Simulation summary

1. sulfur-doped InSb (F-43m) with a dopant concentration of 2.3×10²⁰ atoms/cm³ (1.56% of the antimony replaced), periodically repeated neutral impurity, at the pure host's r2SCAN+rVV10 lattice constants, SOC not included: r2SCAN (remark: not checked against measurements) calculated E_g (undoped host) 0.106 eV
2. InGaZnO4 (R3m) with La on 11.1% of the Zn sites (1.4×10²¹ cm⁻³), crystal with Ga and Zn in separate layers, periodic array of neutral dopants, at the undoped r2SCAN lattice, no spin-orbit coupling: LAK on r2SCAN geometries (remark: not checked against measurements) calculated E_g (undoped host) 1.981 eV
3. MgZnO2 in space group Pmc2₁ doped to 2.6×10²¹ cm⁻³ with Ce on the Zn sublattice (12.5% of sites), periodically doped ordered alloy, neutral impurities, r2SCAN cell parameters from before doping, excluding SOC: HSE06 on r2SCAN geometries (remark: not checked against measurements) calculated E_g (undoped host) 3.845 eV
4. N-doped 2H-WSe2 (P63/mmc) with 1% of Se sites substituted (3.2×10²⁰ cm⁻³), layered bulk, neutral dopants in a periodic supercell, undoped r2SCAN+rVV10 lattice parameters, without SOC: LAK on r2SCAN+rVV10 geometries (remark: not checked against measurements) calculated E_g (undoped host) 1.201 eV